1. La$_6$Ge$_2$SiTe$_3$ in C2/m: r2SCAN+rVV10 ρλ figure of merit along the worst transport axis 292 ×10⁻¹⁶ Ω m²
2. La$_3$Mg$_4$Pd$_4$ in Immm: DFT (r2SCAN) ρλ figure of merit along the worst transport axis 24.8 ×10⁻¹⁶ Ω m²
3. Y$_3$MoC$_3$ in Cmcm: DFT (r2SCAN) ρλ figure of merit along the worst transport axis 91.2 ×10⁻¹⁶ Ω m², spin polarization of the current 18 %
4. Y$_5$SnS$_4$ in I4/m: DFT (r2SCAN) ρλ figure of merit along the worst transport axis 20.8 ×10⁻¹⁶ Ω m²